According to GW (G0W0 from PBE), Al2 As3 Ga1 [P3m1] (under biaxial strain of +2.4% in the (0001) plane, other dimensions fixed) has a calculated band gap of 1.31 eV.
At the PBE level, Si4 Ta1 Ti3 [Pmmm] (under biaxial strain of +0.8% in the (001) plane) shows a calculated band gap of 0.00 eV.
At the PBEsol level, WMoN2 [P63/mmc] (+1.6% biaxial strain in the (0001) plane) shows a calculated band gap of 0.00 eV.
As measured, Cs3 Sb1 (DO3, Fm-3m) at ambient pressure has a band gap of 1.6 eV. According to GW (G0W0 from LDA), Cs3 Sb1 [Fm3̄m] (P = 2 GPa) has a calculated band gap of 1.47 eV.
According to PBE, C5 Mo4 Ti4 [Cm] has a calculated band gap of 0.00 eV.
According to HSEsol, CaHfAsBr [Pmm2] has a calculated band gap of 0.00 eV.
According to rSCAN, Ag1 Cu2 Sn1 [P6̄m2] (under biaxial strain of -0.8% in the (0001) plane) has a calculated band gap of 0.00 eV.
According to PBE+D2, As7 In8 P1 [I4̄2m] has a calculated band gap of 0.00 eV.